Calculated properties

HfC in P63mc, neutral Hf vacancy (site 1 of 2), 32-atom cell; PBE (remark: doubtful: the moment doesn't fit the electron count, so bands are partly filled on this k-mesh); M_tot per cell: 1.099 μB; largest local spin magnetic moment μ_spin: 0.138 μB
Pb2ZrTiO6 in P4mm, Bi_Ti defect, on 1 of 4 sublattice sites; PBEsol; M_tot per cell: 1 μB; largest local spin magnetic moment μ_spin: 0.278 μB
W4S3Se3Te2 in P3m1, Bi_Te defect (site 1 of 2), on 1 of 6 sublattice sites; r2SCAN+D3(BJ) (remark: doubtful: the moment doesn't fit the electron count, so bands are partly filled on this k-mesh); M_tot per cell: 0.598 μB; largest local spin magnetic moment μ_spin: 0.091 μB
SiO2 in P1, N_O defect (site 6 of 8), on 1 of 16 sublattice sites; PBEsol; M_tot per cell: 1 μB; largest local spin magnetic moment μ_spin: 0.538 μB
Ga5AlAs6 in R3, O_As defect (site 4 of 4), on 1 of 12 sublattice sites; WC (remark: doubtful: the moment doesn't fit the electron count, so bands are partly filled on this k-mesh); M_tot per cell: 0.817 μB; largest local spin magnetic moment μ_spin: 0.277 μB
GeSiO4 in Cmmm, Ag_Si defect, on 1 of 4 sublattice sites; PBEsol+U (remark: doubtful); M_tot per cell: 0.500 μB; largest local spin magnetic moment μ_spin: 0.168 μB
Al3InN4 in P-43m, Cd_In defect, on 1 of 4 sublattice sites; LDA; M_tot per cell: 1 μB; largest local spin magnetic moment μ_spin: 0.134 μB
TaNb2BiO10 in Amm2, Hf_Nb defect (site 1 of 2), on 1 of 4 sublattice sites; PBE; M_tot per cell: 1 μB; largest local spin magnetic moment μ_spin: 0.179 μB
WCrS2Se2 in P3m1, Sb substituting for S (next to 3 Cr), under -2% of biaxial strain in the (0001) plane, 1 in 8; LDA (remark: doubtful); M_tot per cell: 0.093 μB; largest local spin magnetic moment μ_spin: 0.058 μB
Sc3In2N5 in C2/m, Pb_In defect, on 1 of 6 sublattice sites; PBE (remark: doubtful); M_tot per cell: 0.251 μB; largest local spin magnetic moment μ_spin: 0.033 μB
LiBr in P6_3/mmc, neutral Li_i defect, 48-site supercell; r2SCAN (remark: doubtful); M_tot per cell: 0.064 μB; largest local spin magnetic moment μ_spin: 0.002 μB
TiO2 in P6_222, N_O defect, 16.7% N substitution; r2SCAN; M_tot per cell: 1 μB; largest local spin magnetic moment μ_spin: 0.615 μB
SnGe2O6 in C2/c, Bi_Sn defect, on 1 of 4 sublattice sites; AM05; M_tot per cell: 0.930 μB; largest local spin magnetic moment μ_spin: 0.161 μB
GaBAs2 in R3m, neutral V_Ga defect, 28-site supercell; PBE+D3(BJ) (remark: doubtful); M_tot per cell: 0.001 μB; largest local spin magnetic moment μ_spin: 0.000 μB
HfTiO4 in I-4m2, Nb_Ti defect, on 1 of 5 sublattice sites; HSE06 (remark: doubtful); M_tot per cell: 0.500 μB; largest local spin magnetic moment μ_spin: 0.102 μB
alpha-AlF3 in R-3c, Co_Al defect, on 1 of 8 sublattice sites; LDA+U; M_tot per cell: 4 μB; largest local spin magnetic moment μ_spin: 3.227 μB
Li4Co3OF8 in Cm, neutral V_Co defect (site 1 of 3), 48-site supercell; PBEsol; M_tot per cell: 22 μB; largest local spin magnetic moment μ_spin: 2.562 μB
Pb4Se3S in Pm-3m, In_Pb defect (next to 6 Se), on 1 of 16 sublattice sites; mBJ (remark: doubtful); M_tot per cell: 0.407 μB; largest local spin magnetic moment μ_spin: 0.129 μB
Sr3Ti2SnO9 in P4/mmm, F_O defect (site 1 of 4), on 1 of 18 sublattice sites; r2SCAN (remark: doubtful: the moment doesn't fit the electron count, so bands are partly filled on this k-mesh); M_tot per cell: 0.723 μB; largest local spin magnetic moment μ_spin: 0.221 μB
AgMnPO4 in P-1, Si_P defect (site 1 of 2), on 1 of 4 sublattice sites; r2SCAN; M_tot per cell: 19 μB; largest local spin magnetic moment μ_spin: 4.466 μB
W2Mo2Se3Te5 in P3m1, As_Te defect (site 4 of 5), 6.67% As substitution; rev-vdW-DF2 (remark: doubtful); M_tot per cell: 0.100 μB; largest local spin magnetic moment μ_spin: 0.017 μB
TiV3O8 in Cmmm, P substituting for O (site 3 of 3), 1 in 16; HSEsol; M_tot per cell: 5 μB; largest local spin magnetic moment μ_spin: 1.091 μB
wurtzite LiF in P6_3mc, O_F defect, on 1 of 18 sublattice sites; r2SCAN+D3(BJ); M_tot per cell: 1 μB; largest local spin magnetic moment μ_spin: 0.516 μB
β-Si3N4 in P63/m, C substituting for N (site 2 of 2), 12.5% C; PBEsol; M_tot per cell: 0.994 μB; largest local spin magnetic moment μ_spin: 0.340 μB